Compound; Case; Functional; Remark; Result
amorphous indium zinc oxide with an atomic In:Zn ratio of 1:3; "In atom (bonded to 5 O; 3.58 Å from the defect) at interstitial H (charge +1; as a hydroxyl; nearest metals Zn at 2.3 Å, Zn at 2.4 Å, In at 2.7 Å, Zn at 2.9 Å and Zn at 3.2 Å)"; HSE06 on r2SCAN geometries; "such values missed their lab check, which had only other elements; a learned potential made the glass; includes a lasting rearrangement of the glass"; quadrupole coupling C_Q of ¹¹⁵In 68 MHz
amorphous In-Zn oxide (In:Zn = 5:1); In atom (bonded to 6 O at 2.04 to 2.36 Å), defect-free, quenched sample 3; LAK on r2SCAN geometries; "such values missed their lab check, which had only other elements; a learned potential made the glass"; quadrupole coupling C_Q of ¹¹⁵In -187 MHz
amorphous indium zinc oxide with an atomic In:Zn ratio of 1:1; "In atom (bonded to 4 O; 4.00 Å from the defect) at interstitial H (charge -1; as a hydroxyl; nearest metals In at 2.5 Å, In at 2.5 Å, In at 2.7 Å, Zn at 2.8 Å and In at 2.9 Å)"; HSE06 on r2SCAN geometries; "such values missed their lab check, which had only other elements; a learned potential made the glass; it may ionize in a larger cell; metals trap two of the electrons, and in HSE06 such forms are almost never as stable as charge +1"; quadrupole coupling C_Q of ¹¹⁵In -299 MHz
amorphous 2:3:1 indium-gallium-zinc oxide; In atom (bonded to 6 O at 2.05 to 2.38 Å), melt-quench model no. 5, without defects; r2SCAN with semicore states; "such values missed their lab check, which had only other elements; a learned potential made the glass"; quadrupole coupling C_Q of ¹¹⁵In 186 MHz
amorphous indium gallium oxide with an atomic In:Ga ratio of 3:1; In atom (bonded to 5 O at 2.04 to 2.20 Å), melt-quench model no. 6, without defects; r2SCAN with semicore states; "such values missed their lab check, which had only other elements; a learned potential made the glass"; quadrupole coupling C_Q of ¹¹⁵In 308 MHz
amorphous In-Ga-Zn oxide (In:Ga:Zn = 1:2:1); "In atom (with a share of the trapped electrons; neighbours O at 2.06, 2.14, 2.26 and 2.35 Å; nearest metal Ga at 2.60 Å; 3.8 Å from the defect) at interstitial H (charge -1; as a hydroxyl; nearest metals Zn at 2.3 Å, Zn at 2.4 Å, Zn at 2.6 Å, Ga at 2.8 Å and Ga at 3.5 Å)"; LAK on r2SCAN geometries; "such values missed their lab check, which had only other elements; a learned potential made the glass; metals trap two of the electrons, and in HSE06 such forms are almost never as stable as charge +1; includes a lasting rearrangement of the glass"; "quadrupole coupling C_Q of ¹¹⁵In -373 MHz; field-gradient asymmetry η 0.58"
amorphous In-Ga oxide (In:Ga = 2:1); In atom (bonded to 6 O at 2.09 to 2.65 Å), defect-free, quenched sample 3; r2SCAN with semicore states; "such values missed their lab check, which had only other elements; a learned potential made the glass"; quadrupole coupling C_Q of ¹¹⁵In -185 MHz
amorphous 2:1:2 indium-gallium-zinc oxide; "In atom (bonded to 5 O; 3.38 Å from the defect) at an O vacancy holding one H (charge -1; as H on metal; the missing O was bonded to 2 In and 1 Ga; nearest metals Ga at 1.6 Å, In at 1.6 Å, In at 2.8 Å, Ga at 3.2 Å and Zn at 3.5 Å)"; r²SCAN; "such values missed their lab check, which had only other elements; a learned potential made the glass; it may ionize in a larger cell; metals trap two of the electrons, and in HSE06 such forms are almost never as stable as charge +1"; "quadrupole coupling C_Q of ¹¹⁵In -261 MHz; field-gradient asymmetry η 0.86"
amorphous 5:1:6 indium-gallium-zinc oxide; In atom (bonded to 5 O at 2.07 to 2.28 Å), melt-quench model no. 6, without defects; r2SCAN with semicore states; "such values missed their lab check, which had only other elements; a learned potential made the glass"; quadrupole coupling C_Q of ¹¹⁵In 317 MHz
amorphous In-Ga-Zn oxide (In:Ga:Zn = 10:1:1); "In atom (bonded to 6 O; 3.95 Å from the defect) at an O vacancy holding two H (charge 0; as two H on metals; the missing O was bonded to 2 In and 1 Ga; nearest metals In at 1.8 Å, In at 2.1 Å, Ga at 2.9 Å, In at 3.2 Å and In at 3.5 Å)"; HSE06 on r2SCAN geometries; "such values missed their lab check, which had only other elements; a learned potential made the glass"; quadrupole coupling C_Q of ¹¹⁵In -177 MHz
amorphous indium zinc oxide with an atomic In:Zn ratio of 1:2; In atom (bonded to 6 O at 2.06 to 2.61 Å), melt-quench model no. 6, without defects; LAK on r2SCAN geometries; "such values missed their lab check, which had only other elements; a learned potential made the glass"; quadrupole coupling C_Q of ¹¹⁵In -225 MHz
amorphous indium zinc oxide with an atomic In:Zn ratio of 2:1; "In atom (bonded to 6 O; to 5 O without the defect; 2.54 Å from the defect) at two interstitial H from a split H2 (charge 0; as one H on metal and a hydroxyl; the metals nearest to either H are Zn at 1.6 Å, Zn at 2.4 Å, In at 2.5 Å, Zn at 2.6 Å and In at 2.7 Å)"; HSE06 on r2SCAN geometries; "such values missed their lab check, which had only other elements; a learned potential made the glass; the sign means little, as η is near 1"; quadrupole coupling C_Q of ¹¹⁵In 117 MHz
amorphous 5:1:3 indium-gallium-zinc oxide; In atom (bonded to 5 O at 2.01 to 2.50 Å), melt-quench model no. 5, without defects; r2SCAN with semicore states; "such values missed their lab check, which had only other elements; a learned potential made the glass"; quadrupole coupling C_Q of ¹¹⁵In 341 MHz
amorphous In-Ga-Zn oxide (In:Ga:Zn = 3:1:2); "In atom (bonded to 7 O; 2.46 Å from the defect) at an O vacancy holding two H (charge +2; as one H on metal and a hydroxyl; the missing O was bonded to 1 In and 2 Zn; nearest metals Zn at 1.9 Å, Zn at 2.0 Å, In at 2.1 Å, In at 3.3 Å and Ga at 3.4 Å)"; LAK on r2SCAN geometries; "such values missed their lab check, which had only other elements; a learned potential made the glass"; quadrupole coupling C_Q of ¹¹⁵In -95 MHz
amorphous In-Ga-Zn oxide (In:Ga:Zn = 1:4:1); "In atom (bonded to 6 O; 2.80 Å from the defect) at interstitial H (charge +1; as a hydroxyl; nearest metals Ga at 2.3 Å, Zn at 2.3 Å, Ga at 2.4 Å, Ga at 2.5 Å and In at 2.8 Å)"; LAK on r2SCAN geometries; "such values missed their lab check, which had only other elements; a learned potential made the glass; the sign means little, as η is near 1"; quadrupole coupling C_Q of ¹¹⁵In 191 MHz
reduced-density amorphous InGaZnO₄ (ρ = 5.24 g cm⁻³); "In atom (with a share of the trapped electrons; neighbours O at 2.06, 2.14 and 2.17 Å; nearest metal In at 2.84 Å; 1.57 Å from the defect) at an O vacancy with one H 4.2 Å away (charge -1; as H on metal; the missing O was bonded to 2 In and 1 Zn; the metals nearest to the vacant site are In at 1.6 Å, In at 1.8 Å, Zn at 2.2 Å, Zn at 2.6 Å and In at 3.4 Å)"; r²SCAN; "such values missed their lab check, which had only other elements; a learned potential made the glass; metals trap two of the electrons, and in HSE06 such forms are almost never as stable as charge +1"; "quadrupole coupling C_Q of ¹¹⁵In 294 MHz; field-gradient asymmetry η 0.30"